Computed values

crystal  space group  case  functional  remark  result
monoclinic WReTe4  P21/m, no. 11  under 6 GPa  r²SCAN+rVV10  -  mean atomic volume 23 Å³/atom
W3VS6Se2  Imm2  -  PBE+D3(BJ)  doubtful  density of states N(E) averaged over approximately EF ± 0.4 eV 0.254 states/eV per atom
monoclinic Mg2SO4  P2/c, no. 13  -  GGA-PBEsol  -  calculated bandgap 1.0 eV
hexagonal tungsten trioxide  P6/mmm, no. 191  +3% [1-100] uniaxial strain  PET-OMAD-S (machine-learned potential)  -  E_strain 14.30 meV/atom; uniaxial stress (+ tensile, − compressive) 10.10 GPa